Simulation summary

- AuYS2 (P3m1), (11-20) surface, 4.4 Å film: revPBE VBM depth below vacuum 4.7 eV